Simulation summary

At the DFT-HSE06 level, Ir on Sn's site in rutile SnO2 (P42/mnm) (charge +2, spin 1/2, about D2h symmetry, nucleus: Sn with 6 O at 2.05 to 2.12 Å, 3.22 Å from the atom with the most spin, mean of 2 alike) (remark: the isotropic part lacks core polarization) shows a tin-119 hyperfine tensor eigenvalue with the smallest absolute value of 90.4 MHz, an A(¹¹⁹Sn) principal value (middle in magnitude) of 93.5 MHz and a principal ¹¹⁹Sn hyperfine coupling constant of largest magnitude of 93.9 MHz.